Computed values

Task: estimate the binary-encounter-Bethe (BEB) theory on G0W0 levels//ωB97X-D3(BJ) result for gaseous InHBr (name: bromohydridoindium) (remark: not checked against measurements).
Answer: Maxwell-averaged electron ionisation rate coefficient ⟨σv⟩ at Te = 2 eV 5.3e-16 m³/s, Maxwell-averaged electron ionisation rate coefficient ⟨σv⟩ at Te = 3 eV 3.6e-15 m³/s, Maxwell-averaged electron ionisation rate coefficient ⟨σv⟩ at Te = 5 eV 1.9e-14 m³/s and Maxwell-averaged electron ionisation rate coefficient ⟨σv⟩ at Te = 10 eV 8.2e-14 m³/s